DFT (PBE) run on PtHg4 (space group Im-3m), (100)-oriented surface finished: γ_surf = 0.55 J/m2
r2SCAN+rVV10 run on CsIn3Br4 (space group Pmmn), (110)-oriented surface finished: γ_surf = 0.19 J/m2
optB86b-vdW run on BiI3 (space group Cmcm), (021)-oriented surface (remark: perhaps lowered by a distortion) finished: γ_surf = 0.15 J/m2
r2SCAN+rVV10 run on δ1-MoN, (10-11)-oriented surface finished: γ_surf = 2.17 J/m2
r2SCAN meta-GGA run on LiDySe2 (space group R-3m), (10-17)-oriented surface finished: γ_surf = 0.44 J/m2
r2SCAN meta-GGA run on WBe12 (space group I4/mmm), (100)-oriented surface finished: γ_surf = 2.47 J/m2
r2SCAN meta-GGA run on BP (space group P3m1), (10-13)-oriented surface (remark: may be polar) finished: γ_surf = 2.41 J/m2
r2SCAN+rVV10 run on BaS2 (space group C2/c), (111) surface finished: γ_surf = 0.47 J/m2
r2SCAN meta-GGA run on KIr2As2 (space group I4/mmm), (001) surface, another cut finished: γ_surf = 0.49 J/m2
r2SCAN meta-GGA run on YTiO2N (space group Cc), (110)-oriented surface finished: γ_surf = 1.66 J/m2
r2SCAN+rVV10 run on CaCuP (space group P63/mmc), (10-13)-oriented surface finished: γ_surf = 1.36 J/m2
r2SCAN+rVV10 run on ZrGeSb (space group I4/mmm), (001)-oriented surface finished: γ_surf = 1.23 J/m2